formula  functional  remark  harmonic heat capacity (500 K) [J/(g K)]  harmonic heat capacity (600 K) [J/(g K)]
a-Ge<sub>0.47</sub>Si<sub>0.13</sub>Sb<sub>0.09</sub>Te<sub>0.31</sub>  r²SCAN+rVV10  a learned potential made the glass  0.276  0.278